* amorphous Ga-Zn oxide (Ga:Zn = 1:5), O atom (bonded to 4 Zn; 3.10 Å from the defect) at interstitial H (charge +1; as a hydroxyl; nearest metals Zn at 2.4 Å, Zn at 2.5 Å, Zn at 2.6 Å, Zn at 2.6 Å and Ga at 2.8 Å): DFT (r2SCAN) (remark: not checked against measurements; a learned potential made the glass; without the cell's charged background, about 0.2 eV higher per unit of positive charge; with the core hole its sign may differ) initial-state O 1s binding-energy shift (relative to its element's mean in the defect-free film) 0.26 eV, initial-state O 1s binding-energy shift (relative to the same atom without the defect) 0.38 eV
* amorphous GaZnO_x (Ga/Zn = 1/2), O atom (bonded to 1 Ga and 3 Zn; 2.99 Å from the defect) at interstitial H (charge +1; as a hydroxyl; nearest metals Ga at 2.4 Å, Zn at 2.5 Å, Zn at 2.6 Å, Zn at 2.8 Å and Ga at 2.9 Å): DFT (r2SCAN) (remark: not checked against measurements; a learned potential made the glass; includes a lasting rearrangement of the glass; without the cell's charged background, about 0.2 eV higher per unit of positive charge; with the core hole its sign may differ) initial-state O 1s binding-energy shift (relative to its element's mean in the defect-free film) 0.22 eV, initial-state O 1s binding-energy shift (relative to the same atom without the defect) -0.20 eV